Calculated properties

According to r2SCAN, La4Au3Cu (Pmm2) has a formation enthalpy of -0.73 eV/atom.
According to AM05, Zr4TaC5 (I4/m) (remark: doubtful: it includes the strain energy of another functional's geometry) has a formation enthalpy of -0.87 eV/atom.
According to PBEsol+SOC, MgHg3Se4 (R3m) (remark: doubtful: it includes the strain energy of another functional's geometry) has a formation enthalpy of -0.46 eV/atom.
According to MS-PBEl, TlAg2BiCl6 (R-3) (remark: doubtful: it includes the strain energy of another functional's geometry) has a formation enthalpy of -0.70 eV/atom.
According to GAM, In3Al2P5 (C2/m) (remark: doubtful: it includes the strain energy of another functional's geometry) has a formation enthalpy of 0.44 eV/atom.
At the r2SCAN level, La2S2Te (P-3m1) shows a formation enthalpy of -2.36 eV/atom.
According to r2SCAN, Ru4Ni3 (I4/mmm) has a formation enthalpy of 0.15 eV/atom.
According to PET-OMAD-S (machine-learned potential), CaSbS3 (R-3) (remark: doubtful: it includes the strain energy of another functional's geometry) has a formation enthalpy of -0.80 eV/atom.
According to MS0, Rb3Cs3Cd6AsP5 (P31m) (remark: doubtful: it includes the strain energy of another functional's geometry) has a formation enthalpy of -0.37 eV/atom.
At the r2SCAN+D3(BJ) level, Sb7PS12 (Pm) shows a formation enthalpy of -0.33 eV/atom.
At the RPA@r2SCAN level, Y2CoIr2Ni (C2/m) shows a formation enthalpy of -0.62 eV/atom.
According to r2SCAN, SnTiCl6 (Fm-3m) has a formation enthalpy of -1.43 eV/atom.
According to PBEsol, Li2Nb2Se3S (P3m1) has a formation enthalpy of -1.21 eV/atom.
At the WC level, Ba4Sr3MgSn4 (Pm) (remark: doubtful: it includes the strain energy of another functional's geometry) shows a formation enthalpy of -0.64 eV/atom.
According to PBEsol, MnTiVS4 (Cm) has a formation enthalpy of -1.09 eV/atom.
According to r2SCAN, Mg2Ni2Al (Immm) has a formation enthalpy of -0.29 eV/atom.